VW3(111) surface (space group Fm-3m), V termination above W by r2SCAN -> workfunction 3.9 eV
delta-Ni5Ga3(110) surface, half a layer of NiGa termination above Ni by r2SCAN -> workfunction 4.7 eV
NiPdSi2(001) surface (space group Pmc2_1), half a layer of Si termination above Si and NiPd by r2SCAN -> workfunction 4.7 eV
CrPdP(10-10) surface (space group P-62m), Cr termination above P by r2SCAN -> workfunction 4.4 eV